{"compound": "TaLuPbBaO6", "space_group": "No. 146", "method": "DFT-r2SCAN", "average volume per atom [Å³/atom]": 14.7}
{"compound": "Sc4Ge3", "space_group": "I-43d", "method": "DFT-r2SCAN", "theoretical density [g/cc]": 4.69, "decomposition energy (negative if stable) [meV/atom]": -3, "cohesive energy per atom [eV/atom]": 4.89, "DOS at the Fermi level [per eV per atom]": 0.11}
{"compound": "BiBaLi", "space_group": "No. 194", "method": "r2SCAN+rVV10", "theoretical density [g/cc]": 5.92, "decomposition energy (negative if stable) [meV/atom]": -70, "cohesive energy per atom [eV/atom]": 3.17}
{"compound": "Sn2Ca2SrBa", "space_group": "No. 99", "method": "r2SCAN+rVV10", "magnetic moment [Bohr magnetons per atom]": 0.00}
{"compound": "LiPtH2", "space_group": "R-3m", "method": "DFT-PBEsol", "magnetic moment [Bohr magnetons per atom]": 0.00}
{"compound": "Sr3MoO6", "space_group": "R-3", "method": "DD-r2SCANH with spin-orbit coupling", "DD-r²SCANH direct–fundamental gap difference E_g,dir − E_g [eV]": 0.16}
{"compound": "IrCsAs", "space_group": "No. 129", "method": "r2SCAN+rVV10", "ΔE_f [eV/atom]": -0.46}
{"compound": "Al2GaZr", "space_group": "No. 139", "system": "temperature: 300", "method": "PET-OMAD, anharmonic (SCPH), static frequency at 300 K, on a structure that the potential relaxed and DFT didn't", "static ω(Γ) of the lowest optical branch at T = 300 K (SCPH, MLIP) [cm⁻¹]": 105}
{"compound": "Hf2NbP2N", "space_group": "R3m", "method": "DFT-r2SCAN", "average volume per atom [Å³/atom]": 15.1}
{"compound": "CsI3Cl2", "space_group": "No. 38", "method": "DFT-HSE06", "theoretical band gap [eV]": 2.61}
{"compound": "Al2ZnTi", "space_group": "No. 123", "method": "linear response in r2SCAN", "EPC constant λ": 0.15}
{"compound": "VNaO3", "space_group": "No. 6", "method": "DFT-r2SCAN", "rigidity modulus [GPa]": 31.5, "E-modulus [GPa]": 81}
{"compound": "HfMgH4", "space_group": "No. 166", "method": "PBEsol, from the Fermi surface", "⟨ω_p⟩ [eV]": 4.49}
{"compound": "Li2NbSbO6", "space_group": "P-1", "method": "DD-r2SCANH with spin-orbit coupling", "theoretical band gap [eV]": 6.32}
{"compound": "Mg2Ho3P4", "space_group": "No. 166", "method": "DFT-r2SCAN", "average volume per atom [Å³/atom]": 21.1}
{"compound": "NbLi3S4", "space_group": "No. 215", "method": "r2SCAN+rVV10", "magnetic moment [Bohr magnetons per atom]": 0.00}